Calculated properties

DFT (r2SCAN) gives AlSbO4 (aluminium antimonate) (I41md, no. 109) a ρ_calc of 5.76 g/cm³, a decomposition energy (negative if stable) of -108 meV per atom and a cohesive energy (E_coh) of 5.20 eV atom⁻¹.
DFT (r2SCAN) gives Ba2Nb2O5N (Pmma, no. 51) a bulk modulus B0 of 185 GPa.
r²SCAN+rVV10 gives a (1 1 0)-oriented Ba4TiBi4 surface (P-421c, no. 114) an IP of 3.06 eV.
r²SCAN+rVV10 gives TaNi5Bi2 (I4/mmm, no. 139) a formation energy of -0.07 eV atom⁻¹.